bixbyite In2O3, (Al_In + Mg_In) complex, charge 0, spin 1/2, on the In site with 6 O at a mean 2.18 Å and the In site with 6 O at a mean 2.19 Å, about C1 symmetry, nucleus: In with 6 O at 2.10 to 2.28 Å, 4.67 Å from the atom with the most spin by HSE06 hybrid DFT (remark: a lower, rearranged state exists; the isotropic part lacks core polarization) → ¹¹⁵In isotropic hyperfine constant -52.2 MHz, axial hyperfine parameter b for indium-115 (with A∥ = a + 2b) 3.27 MHz
zinc-blende InP in F-43m, P on In's site next to P on In's site, charge -1, spin 1/2, about C1 symmetry, nucleus: In with 4 P at 2.55 to 2.57 Å, 3.74 Å from the atom with the most spin by r²SCAN on HSE06 geometries (remark: this charge is never the stable one; the isotropic part lacks core polarization; in a test radical the isotropic part was over 25% off the all-electron value) → ¹¹⁵In isotropic hyperfine constant 239 MHz, axial hyperfine parameter b for indium-115 (with A∥ = a + 2b) 6.72 MHz